compound & space group & case & functional & remark & result \\
\hline
Sc5TaN6 & C2/m & interstitial F & PBEsol & - & binding energy (BE) of one additional F atom 0.26 eV; ΔV$_{rel}$(F_i) 12.3 Å³; F-induced change in net cell magnetic moment (one atom added) 0.00 μB \\
Sc4ZrN5 & Immm & interstitial F & r2SCAN & - & binding energy (BE) of one additional F atom 0.48 eV; ΔV$_{rel}$(F_i) 12.3 Å³; F-induced change in net cell magnetic moment (one atom added) 0.00 μB \\
tetragonal Cu$_8$Si & #139 & F interstitial & r2SCAN & with the framework broken & binding energy (BE) of one additional F atom 0.37 eV \\
zircon-type YAsO$_4$ & - & F interstitial & r2SCAN & - & binding energy (BE) of one additional F atom -0.25 eV; ΔV$_{rel}$(F_i) 4.1 Å³; F-induced change in net cell magnetic moment (one atom added) 1 μB \\